RPBE on rescaled r2SCAN geometries predicts that tetragonal Pt2Si (I4/mmm) has a bulk density of states at the Fermi level of 0.258 states/(eV atom).